First-principles data

We ran LAK on r2SCAN geometries on an In atom (bonded to 5 O at 2.02 to 2.64 Å) in a-InZnO (In:Zn = 2:1) (no defects, quench #3) (remark: such values missed their lab check, which had only other elements; a learned potential made the glass) and found that its ¹¹⁵In quadrupole coupling C_Q (eQV_zz/h) is 388 MHz. We ran r2SCAN with semicore states on an In atom (bonded to 4 O at 2.05 to 2.11 Å) in amorphous In-Ga-Zn-O (In:Ga:Zn = 1:4:1) (no defects, quench #8) (remark: such values missed their lab check, which had only other elements; a learned potential made the glass) and found that its ¹¹⁵In quadrupole coupling C_Q (eQV_zz/h) is 258 MHz. When an In atom (bonded to 6 O at 2.08 to 2.59 Å) in amorphous In-Zn oxide (In:Zn = 1:2) (defect-free, quenched sample 4) is calculated with r2SCAN with semicore states (remark: such values missed their lab check, which had only other elements; a learned potential made the glass), the ¹¹⁵In quadrupole coupling C_Q (eQV_zz/h) is -317 MHz. We ran HSE06 on r2SCAN geometries on an In atom (bonded to 5 O; 2.54 Å from the defect) at interstitial H (charge -1; as a hydroxyl; nearest metals Ga at 2.4 Å, In at 2.5 Å, In at 2.7 Å, In at 2.7 Å and In at 2.8 Å) in amorphous In-Ga oxide (In:Ga = 2:1) (remark: such values missed their lab check, which had only other elements; a learned potential made the glass; metals trap two of the electrons, and in HSE06 such forms are almost never as stable as charge +1) and found that its ¹¹⁵In quadrupole coupling C_Q (eQV_zz/h) is -155 MHz. We ran LAK on r2SCAN geometries on an In atom (bonded to 5 O; 3.61 Å from the defect) at an O vacancy holding one H (charge +1; as H on metal; the missing O was bonded to 2 Ga; nearest metals Ga at 1.8 Å, Ga at 2.0 Å, Ga at 2.7 Å, In at 3.3 Å and In at 3.6 Å) in amorphous In-Ga oxide (In:Ga = 1:2) (remark: such values missed their lab check, which had only other elements; a learned potential made the glass) and found that its ¹¹⁵In quadrupole coupling C_Q (eQV_zz/h) is -236 MHz. When an In atom (neighbours O at 2.05, 2.08, 2.15, 2.43 and 2.45 Å; H at 1.90 Å; nearest metal In at 3.13 Å; 1.9 Å from the defect) at an O vacancy holding one H (charge +1; as H on metal; the missing O was bonded to 4 In; nearest metals In at 2.0 Å, In at 2.3 Å, In at 2.5 Å, In at 2.9 Å and Zn at 3.4 Å) in amorphous In-Zn oxide (In:Zn = 5:1) is calculated with LAK on r2SCAN geometries (remark: such values missed their lab check, which had only other elements; a learned potential made the glass), the ¹¹⁵In quadrupole coupling C_Q (eQV_zz/h) is 175 MHz and the electric field gradient asymmetry parameter is 0.79. When an In atom (bonded to 4 O; to 5 O without the defect; 3.68 Å from the defect) at interstitial H (charge +1; as a hydroxyl; nearest metals Ga at 2.4 Å, Zn at 2.6 Å, In at 2.7 Å, Ga at 3.2 Å and Zn at 3.3 Å) in a-InGaZnO4 (low density, 4.75 g/cc) is calculated with LAK on r2SCAN geometries (remark: such values missed their lab check, which had only other elements; a learned potential made the glass; includes a lasting rearrangement of the glass), the ¹¹⁵In quadrupole coupling C_Q (eQV_zz/h) is 560 MHz. We ran DFT (r2SCAN) on an In atom (bonded to 6 O; to 5 O without the defect; 3.71 Å from the defect) at an O vacancy holding one H (charge -1; as H on metal; the missing O was bonded to 2 In and 1 Ga; nearest metals In at 2.0 Å, Ga at 2.2 Å, In at 2.3 Å, In at 3.4 Å and Ga at 3.6 Å) in amorphous In-Ga-Zn-O (In:Ga:Zn = 3:1:1) (remark: such values missed their lab check, which had only other elements; a learned potential made the glass; metals trap two of the electrons, and in HSE06 such forms are almost never as stable as charge +1) and found that its ¹¹⁵In quadrupole coupling C_Q (eQV_zz/h) is 290 MHz and its electric field gradient asymmetry parameter is 0.64. When an In atom (bonded to 6 O; 2.55 Å from the defect) at interstitial H (charge +1; as a hydroxyl; nearest metals Ga at 2.4 Å, In at 2.6 Å, Ga at 2.7 Å, Ga at 2.7 Å and In at 3.2 Å) in amorphous In-Ga-Zn-O (In:Ga:Zn = 3:2:1) is calculated with HSE06 on r2SCAN geometries (remark: such values missed their lab check, which had only other elements; a learned potential made the glass; the sign means little, as η is near 1), the ¹¹⁵In quadrupole coupling C_Q (eQV_zz/h) is 238 MHz. We ran HSE06 on r2SCAN geometries on an In atom (bonded to 5 O; to 6 O without the defect; 2.41 Å from the defect) at an O vacancy holding two H (charge +2; as one H on metal and a hydroxyl; the missing O was bonded to 3 In and 1 Zn; nearest metals In at 2.0 Å, Zn at 2.3 Å, In at 2.4 Å, In at 2.8 Å and Zn at 2.8 Å) in amorphous In-Ga-Zn oxide (In:Ga:Zn = 2:1:3) (remark: such values missed their lab check, which had only other elements; a learned potential made the glass) and found that its ¹¹⁵In quadrupole coupling C_Q (eQV_zz/h) is -256 MHz. When an In atom (bonded to 6 O; 3.61 Å from the defect) at interstitial H (charge -1; as a hydroxyl; nearest metals Ga at 2.2 Å, Zn at 2.4 Å, Zn at 2.5 Å, Ga at 2.5 Å and Zn at 2.6 Å) in amorphous In-Ga-Zn-O (In:Ga:Zn = 1:2:1) is calculated with LAK on r2SCAN geometries (remark: such values missed their lab check, which had only other elements; a learned potential made the glass; metals trap two of the electrons, and in HSE06 such forms are almost never as stable as charge +1; includes a lasting rearrangement of the glass), the ¹¹⁵In quadrupole coupling C_Q (eQV_zz/h) is 87 MHz. We ran LAK on r2SCAN geometries on an In atom (with a share of the trapped electrons; neighbours O at 2.13, 2.14 and 2.15 Å; nearest metal Zn at 2.50 Å; 3.14 Å from the defect) at interstitial H (charge -1; as a hydroxyl; nearest metals Zn at 2.5 Å, Zn at 2.6 Å, Zn at 2.6 Å, Zn at 2.7 Å and In at 2.7 Å) in amorphous In-Zn oxide (In:Zn = 1:5) (remark: such values missed their lab check, which had only other elements; a learned potential made the glass; it may ionize in a larger cell; metals trap two of the electrons, and in HSE06 such forms are almost never as stable as charge +1; includes a lasting rearrangement of the glass) and found that its ¹¹⁵In quadrupole coupling C_Q (eQV_zz/h) is 342 MHz and its electric field gradient asymmetry parameter is 0.64. We ran LAK on r2SCAN geometries on an In atom (neighbours O at 2.10, 2.13, 2.14 and 2.18 Å; H at 1.92 Å; nearest metal In at 3.16 Å; 1.92 Å from the defect) at an O vacancy holding one H (charge +1; as H on metal; the missing O was bonded to 3 In and 1 Zn; nearest metals In at 2.2 Å, In at 2.3 Å, Zn at 2.5 Å, In at 2.6 Å and Ga at 3.3 Å) in amorphous In-Ga-Zn-O (In:Ga:Zn = 4:1:1) (remark: such values missed their lab check, which had only other elements; a learned potential made the glass) and found that its ¹¹⁵In quadrupole coupling C_Q (eQV_zz/h) is 287 MHz and its electric field gradient asymmetry parameter is 0.37. When an In atom (bonded to 6 O; 3.86 Å from the defect) at an O vacancy (charge +2; the missing O was bonded to 4 In; nearest metals In at 2.1 Å, In at 2.2 Å, In at 2.5 Å, In at 2.7 Å and In at 3.0 Å) in amorphous In-Ga-Zn oxide (In:Ga:Zn = 10:1:1) is calculated with DFT (r2SCAN) (remark: such values missed their lab check, which had only other elements; a learned potential made the glass; includes a lasting rearrangement of the glass), the ¹¹⁵In quadrupole coupling C_Q (eQV_zz/h) is -176 MHz and the electric field gradient asymmetry parameter is 0.39. We ran LAK on r2SCAN geometries on an In atom (bonded to 6 O at 2.07 to 2.52 Å) in a-InGaO (In:Ga = 3:1) (no defects, quench #7) (remark: such values missed their lab check, which had only other elements; a learned potential made the glass) and found that its ¹¹⁵In quadrupole coupling C_Q (eQV_zz/h) is -164 MHz. When an In atom (bonded to 5 O at 2.07 to 2.20 Å) (the lower in coupling of 2 such) in amorphous In2O3 (defect-free, quenched sample 6) is calculated with LAK on r2SCAN geometries (remark: such values missed their lab check, which had only other elements; a learned potential made the glass), the ¹¹⁵In quadrupole coupling C_Q (eQV_zz/h) is -220 MHz. We ran DFT (r2SCAN) on an In atom (bonded to 6 O; 3.89 Å from the defect) at an O vacancy holding two H (charge 0; as two H on metals; the missing O was bonded to 2 In and 2 Zn; nearest metals In at 2.0 Å, Zn at 2.1 Å, Zn at 2.2 Å, In at 2.9 Å and Ga at 3.1 Å) in amorphous In-Ga-Zn-O (In:Ga:Zn = 1:1:4) (remark: such values missed their lab check, which had only other elements; a learned potential made the glass) and found that its ¹¹⁵In quadrupole coupling C_Q (eQV_zz/h) is 169 MHz and its electric field gradient asymmetry parameter is 0.58. We ran HSE06 on r2SCAN geometries on an In atom (bonded to 6 O; 3.99 Å from the defect) at an O vacancy with one H 2.1 Å away (charge -1; as H on metal; the missing O was bonded to 1 In and 2 Ga; the metals nearest to the vacant site are Ga at 1.6 Å, Ga at 1.6 Å, In at 2.3 Å, Ga at 3.5 Å and Ga at 3.8 Å) in amorphous In-Ga-Zn-O (In:Ga:Zn = 2:3:1) (remark: such values missed their lab check, which had only other elements; a learned potential made the glass; metals trap two of the electrons, and in HSE06 such forms are almost never as stable as charge +1) and found that its ¹¹⁵In quadrupole coupling C_Q (eQV_zz/h) is -66 MHz. When an In atom (neighbours O at 2.03, 2.12, 2.27, 2.34 and 2.53 Å; H at 1.80 Å; nearest metal Ga at 3.08 Å; 1.8 Å from the defect) at an O vacancy with one H 3.5 Å away (charge -1; as H on metal; the missing O was bonded to 2 In and 1 Zn; the metals nearest to the vacant site are In at 1.6 Å, Zn at 1.7 Å, Zn at 1.8 Å, In at 3.6 Å and Zn at 4.0 Å) in amorphous In-Ga-Zn-O (In:Ga:Zn = 2:1:2) is calculated with DFT (r2SCAN) (remark: such values missed their lab check, which had only other elements; a learned potential made the glass; metals trap two of the electrons, and in HSE06 such forms are almost never as stable as charge +1), the ¹¹⁵In quadrupole coupling C_Q (eQV_zz/h) is -368 MHz and the electric field gradient asymmetry parameter is 0.29.